DFT results

Te_Cu at the (111) extrinsic stacking fault in Cu in Fm3̄m, cubic was studied in r2SCAN meta-GGA (remark: not checked against measurements), where its E_seg at the site nearest the fault plane, negative for binding equals -0.171 eV.
Within r2SCAN meta-GGA, Ti on Al's site at the top of the slip by [001] on (110) in RuAl in Pm-3m (remark: not checked against measurements; the reference site may not be converged; this method probably overstates the magnetism; the straight path's top, though a path that relaxes sideways is lower) is found to have an E_seg at the site nearest the fault plane, negative for binding of 0.567 eV and a ΔE_seg (most favorable site near the fault, negative = segregation favored) of -0.019 eV.
Within PBEsol on rescaled r2SCAN geometries (VASP), interstitial Ar at the (111) extrinsic stacking fault in Si in Fd3̄m, cubic (q = 0) (remark: not checked against measurements) is found to have a segregation energy at the most favorable site in or next to the fault (negative if bound) of -1.582 eV.
One Al atom in place of Si at a (4,4) stacking fault (quadruple Shockley type) on the (0001) plane of SiC in P6₃mc, hexagonal (4H polytype, Zhdanov stacking sequence running towards the silicon face, in the -1 charge state) was studied in HSE06 on r2SCAN geometries (VASP) (remark: not checked against measurements; uncertain by about 0.01 eV from the potential step across the fault), where its segregation energy (on the site nearest the fault plane, negative if bound, from the bulk's hexagonal site, from the side of the polar fault on which the guest's energy is lower) equals 0.130 eV.
Within r2SCAN (VASP), the Bi-on-Ge substitutional defect at the (0001)-plane I3 (T2) SF in Ge in P6₃/mmc, hexagonal (q = +1) (remark: not checked against measurements) is found to have an E_seg at the site nearest the fault plane, negative for binding of -0.003 eV.
As on N's site at the I1 stacking fault on (0001) in GaN in P63mc (charge 0) was studied in PBEsol on r2SCAN geometries (remark: not checked against measurements), where its E_seg at the site nearest the fault plane, negative for binding equals -0.048 eV.
Within PBEsol on r2SCAN geometries, S_Te at the (111) CTB in CdTe in F4̄3m, cubic (rotational twin, charge state 0) (remark: not checked against measurements) is found to have an E_seg at the site nearest the fault plane, negative for binding of -0.003 eV.
Within PBEsol on r2SCAN geometries, Al-site Ni at the energy barrier top for 1/6[112̄] shear on (111) in Al in Fm3̄m, cubic (remark: not checked against measurements) is found to have an E_seg at the site nearest the fault plane, negative for binding of 0.000 eV and a ΔE_seg (most favorable site near the fault, negative = segregation favored) of -0.032 eV.
Within PBEsol on r2SCAN geometries, Ag_Ru at the (101̄1) CTB in Ru in P6₃/mmc, hexagonal (remark: not checked against measurements) is found to have a segregation energy at the smaller site in the fault plane (negative = bound) of -0.070 eV and a ΔE_seg (most favorable site near the fault, negative = segregation favored) of -0.182 eV.
Ge_Al at the (111) APB in Al₃Sc in Pm3̄m, cubic (fault vector 1/2[11̄0]) was studied in RPBE on rescaled r2SCAN geometries (VASP) (remark: not checked against measurements), where its E_seg at the site nearest the fault plane, negative for binding equals -0.186 eV.
He_i at the I1 fault lying in the (0001) plane in ZnO in P6₃mc, hexagonal (q = 0) was studied in r2SCAN meta-GGA (remark: not checked against measurements), where its segregation energy for the most stable site in the planar fault, with negative values meaning binding equals 0.279 eV and its ΔE_seg (most favorable site near the fault, negative = segregation favored) equals -0.001 eV.
Within r2SCAN+rVV10 on rescaled rev-vdW-DF2 geometries, Ni in place of one Pt atom 2.3 Å below the Pt(111) surface (remark: the same calculation in rev-vdW-DF2 missed its lab check on pure metals; magnetic, but relaxed without spin; reference state: magnetic, but relaxed without spin) is found to have a segregation energy E_seg with respect to the same type of site at a depth of 4.6 Å (negative if this site is favoured) of -0.02 eV.
one Cl atom replacing one Sc atom 2.6 Å under the Sc-terminated (010) face of ScSi (axes c < a < b, Cl relaxes off the site) was studied in RPBE on rescaled rev-vdW-DF2 geometries (remark: the same calculation in rev-vdW-DF2 missed its lab check on pure metals; run without spin, though it may be magnetic; a whole plane shifted sideways, so it may depend on the slab's size; reference state: metastable, as a structure with a displaced host atom lies over 1 eV lower), where its segregation energy E_seg with respect to the same type of site at a depth of 4.8 Å (negative if this site is favoured) equals 0.01 eV.
Within r2SCAN meta-GGA, C on N's site at the prismatic stacking fault on (11-20) in AlN in P63mc (with a shift of 1/2[1-101], charge -1) (remark: not checked against measurements) is found to have an E_seg at the site nearest the fault plane, negative for binding of 0.061 eV and a ΔE_seg (most favorable site near the fault, negative = segregation favored) of -0.009 eV.
Within r2SCAN meta-GGA, selenium on the silicon sublattice at the (0001) stacking fault in TaSi₂ in P6₂22, hexagonal (fault vector 1/6[21̄1̄0]) (remark: not checked against measurements) is found to have an E_seg at the site nearest the fault plane, negative for binding of -0.291 eV, a ΔE_seg (most favorable site near the fault, negative = segregation favored) of -0.589 eV and a change in fault energy per 1% of sites, estimated for a dilute random solid solution of -13.2 mJ/m².
Selenium replacing silver at the intrinsic stacking fault on the (111) plane in Ag in Fm3̄m, cubic was studied in RPBE on rescaled r2SCAN geometries (VASP) (remark: not checked against measurements), where its E_seg at the site nearest the fault plane, negative for binding equals -0.035 eV.
Iron replacing iridium at the intrinsic stacking fault on the (111) plane in Ir in Fm3̄m, cubic was studied in PBEsol on r2SCAN geometries (remark: not checked against measurements), where its E_seg at the site nearest the fault plane, negative for binding equals -0.233 eV.
B_In at the (110) APB in InP in F4̄3m, cubic (after a lateral shift from the ideal structure, charge state 0) was studied in HSE06 on r2SCAN geometries (remark: not checked against measurements; the reference site may not be converged), where its E_seg at the site nearest the fault plane, negative for binding equals -0.306 eV.
As on Mo's site at the top of the slip by 1/2[11-1] on (112) in Mo in Im-3m was studied in PBEsol on r2SCAN geometries (remark: not checked against measurements), where its E_seg at the site nearest the fault plane, negative for binding equals -1.057 eV.
the Si/Ti-terminated (131) surface of C54-type TiSi₂ containing one Cl-on-Ti point defect 2.8 Å deep (cell edges a₀ < b₀ < c₀, Cl sits off the site in the optimized structure) was studied in rev-vdW-DF2 (remark: this method missed its lab check on pure metals; metastable, as a structure with a displaced host atom lies over 1 eV lower; reference state: a host atom moved far off its site; reference state: metastable, as a structure with a displaced host atom lies lower), where its segregation energy E_seg with respect to the same type of site at a depth of 4.6 Å (negative if this site is favoured) equals -0.30 eV.
Within HSE06 on r2SCAN geometries (VASP), Al_Ga at the (111) CTB in GaAs in F4̄3m, cubic (rotational twin, charge state 0) (remark: not checked against measurements) is found to have an E_seg at the site nearest the fault plane, negative for binding of -0.001 eV and a ΔE_seg (most favorable site near the fault, negative = segregation favored) of -0.009 eV.
Interstitial helium at a coherent (111) twin boundary in ZnSe in F4̄3m, cubic (rotational twin, charge state 0) was studied in PBEsol on r2SCAN geometries (remark: not checked against measurements), where its segregation energy for the most stable site in the planar fault, with negative values meaning binding equals -0.143 eV.
F in place of one Ni atom 1.4 Å below the Al-terminated NiAl(100) surface (F relaxes off the site) was studied in BEEF-vdW on rescaled rev-vdW-DF2 geometries (remark: the same calculation in rev-vdW-DF2 missed its lab check on pure metals; metastable, as the impurity lies over 1 eV lower away from the site), where its segregation energy E_seg with respect to the same type of site at a depth of 4.3 Å (negative if this site is favoured) equals -0.17 eV.
Within RPBE on r2SCAN geometries, Rh-site As at the energy barrier top for 1/6[112̄] shear on (111) in Rh in Fm3̄m, cubic (remark: not checked against measurements) is found to have an E_seg at the site nearest the fault plane, negative for binding of -0.225 eV.
Within r2SCAN meta-GGA, N substituting for S at the I2 intrinsic stacking fault on (0001) in CdS in P6₃mc, hexagonal (q = -1) (remark: not checked against measurements) is found to have a dopant segregation energy at the site closest to the fault plane, taken from the side of the polar fault with the lower dopant energy, negative values meaning segregation is favored of 0.048 eV and a dopant segregation energy at the most favorable site near the fault, taken from the side of the polar fault with the lower dopant energy, negative values meaning segregation is favored of 0.015 eV.
Within PBEsol on rescaled r2SCAN geometries (VASP), germanium replacing aluminum at the intrinsic stacking fault on the (111) plane in AlP in F4̄3m, cubic (q = +1) (remark: not checked against measurements; uncertain by about 0.005 eV from the potential step across the fault) is found to have a dopant segregation energy at the site closest to the fault plane, taken from the side of the polar fault with the lower dopant energy, negative values meaning segregation is favored of 0.055 eV and a dopant segregation energy at the most favorable site near the fault, taken from the side of the polar fault with the lower dopant energy, negative values meaning segregation is favored of 0.020 eV.
Within r2SCAN+rVV10 on rescaled rev-vdW-DF2 geometries, gallium substituting for a single silicon atom 3.1 Å beneath the nickel-terminated (100) surface of delta-Ni₂Si (indices refer to a cell with b < a < c) (remark: the same calculation in rev-vdW-DF2 missed its lab check on pure metals) is found to have a segregation energy E_seg with respect to the same type of site at a depth of 3.5 Å (negative if this site is favoured) of 0.06 eV.
Within PBEsol on r2SCAN geometries, Ge on W's site at the top of the slip by 1/2[1-11] on (110) in W in Im-3m (remark: not checked against measurements) is found to have an E_seg at the site nearest the fault plane, negative for binding of -0.931 eV.